## B at the (10-11)[1-210] symmetric tilt grain boundary in hcp Ru, interstitial, 7.6 solute atoms per nm²
r²SCAN results
remark: the solute changed the boundary's structure
closest B-Ru approach: 2.02 angstrom
Bader charge of the B solute: -0.02 e
solute-induced expansion normal to the boundary (relative to the clean boundary): 0.46 angstrom